At the r²SCAN level, the (011̄5) surface of rhombohedral AuS₂Sc (R3̄m) shows a surface energy of 0.55 J/m².

At the r²SCAN level, the (112̄0) surface of rhombohedral As₄Ge₃Nb₆Ni₁₆ (R3̄m) (non-spin-polarized) shows a surface energy of 1.92 J/m².

At the r²SCAN level, the (110) surface of tetragonal Ca₂F₄LiLu₂NaO₈Si₂ (I4₁/acd) (remark: perhaps lowered by a distortion) shows a surface energy of 1.30 J/m².

At the r²SCAN+rVV10 level, the (301) surface of tetragonal O₄TiTl₄ (I4̄) shows a surface energy of 0.26 J/m².

At the r²SCAN+rVV10 level, the (22̄1) surface of triclinic ordered Ba₁.₅Sr₀.₅C₃ (P1̄) shows a surface energy of 0.68 J/m².

According to r²SCAN+rVV10, the (112̄0) surface of rhombohedral I₆SnV₂ (R3m) has a surface energy of 0.42 J/m².

According to r²SCAN, the (110) surface of tetragonal F₁₂LiMg₄Rh (I4₁md) has a surface energy of 0.91 J/m².

According to r²SCAN, the (211) surface of PtIn (Pm-3m) has a surface energy of 0.75 J/m².

According to r²SCAN, the (311) surface of Y2PdPb6 (Fm-3m) (remark: perhaps lowered by a distortion) has a surface energy of 0.18 J/m².

According to r²SCAN, the (010) surface of triclinic Ag₄Al₇GaNa₄O₁₆ (P1) has a surface energy of 1.29 J/m².

According to r²SCAN, the (100) surface of monoclinic C₄Mo₃Ti (Pm) has a surface energy of 2.37 J/m².

According to r²SCAN+rVV10, the (211) surface of tetragonal ordered In₀.₅Al₀.₅P (I4̄2d) has a surface energy of 1.20 J/m².